DFT results

crystal; space group; theory; formation energy [eV/atom]
ZnPd5Mn2; No. 55; r²SCAN; -0.50